Formula  Space group  Functional  Result
SrAu₂F₈ (strontium gold fluoride)  I422  r²SCAN  average phonon frequency of the Sr atoms 134 1/cm; average phonon frequency of the Au atoms 144 1/cm; average phonon frequency of the F atoms 306 1/cm
Sr₂ZnBiAs (strontium zinc bismuth arsenide)  P2₁/m  r²SCAN+rVV10  average phonon frequency of the Sr atoms 102 1/cm; average phonon frequency of the Zn atoms 135 1/cm; average phonon frequency of the Bi atoms 69 1/cm; average phonon frequency of the As atoms 148 1/cm
AgAlS₂ (silver aluminum disulfide)  R-3m  r²SCAN  average phonon frequency of the Ag atoms 81 1/cm; average phonon frequency of the Al atoms 289 1/cm; average phonon frequency of the S atoms 283 1/cm
AgCSO₃F₃ (AgOTf)  R-3  r²SCAN+rVV10  average phonon frequency of the Ag atoms 79 1/cm; average phonon frequency of the C atoms 962 1/cm; average phonon frequency of the S atoms 655 1/cm; average phonon frequency of the O atoms 478 1/cm; average phonon frequency of the F atoms 373 1/cm
CaMn₄Al₈ intermetallic  I4/mmm  r²SCAN  average phonon frequency of the Ca atoms 189 1/cm; average phonon frequency of the Mn atoms 204 1/cm; average phonon frequency of the Al atoms 249 1/cm
NiPtO₄ (nickel platinum oxide)  Cmmm  r²SCAN+U  ⟨ωph⟩ 395 1/cm; θD (from mean phonon frequency) 758 K; width of the widest forbidden frequency range between phonon bands 23 1/cm; vibrational energy at 0 K 73.5 meV atom⁻¹; mass-specific isochoric heat capacity at 298 K 0.342 J g⁻¹ K⁻¹
zinc-blende beryllium selenide  -  r²SCAN  average phonon frequency of the Be atoms 479 1/cm; average phonon frequency of the Se atoms 172 1/cm
Y₃Al₃Cr₂O₁₂ (yttrium aluminum chromium oxide)  Ia-3d  r²SCAN+U  average phonon frequency of the Y atoms 190 1/cm; average phonon frequency of the Al atoms 479 1/cm; average phonon frequency of the Cr atoms 325 1/cm; average phonon frequency of the O atoms 475 1/cm